Calculated properties

According to r²SCAN+rVV10 shifted to the HSE06 gap, BaLaCuTeSe2 in Cmcm, no. 63 has a refractive index at 589 nm (along a) of 2.88, a refractive index at 589 nm (along b) of 2.76 and a refractive index at 589 nm (along c) of 2.87.
According to r²SCAN shifted to the HSE06 gap, Li3Sc2AlS6 in C2/m, no. 12 has a refractive index at 589 nm (perpendicular to the ab plane) of 2.43, a refractive index at 589 nm (along a) of 2.63 and a refractive index at 589 nm (along b) of 2.63.
According to r²SCAN shifted to the HSE06 gap + spin-orbit coupling, Tl2AgPaTe4 in P2/m, no. 10 has a refractive index at 589 nm (at 32° from a) of 3.64, a refractive index at 589 nm (along b) of 3.74 and a refractive index at 589 nm (at 14° from c) of 4.36.
At the r²SCAN+rVV10 shifted to the HSE06 gap level, GaC5NH5I3 in P-1, no. 2 shows a refractive index at 589 nm (at 45° from b) of 1.87, a refractive index at 589 nm (at 49° from a) of 1.91 and a refractive index at 589 nm (at 38° from c) of 2.04.